DFT results

Crystal	Symmetry	System	Method	50th-percentile optical transition energy [eV]
Bi4Ge3O12	I4/mmm, #139	+4.5% axial strain in the [110] direction	SCAN	6.623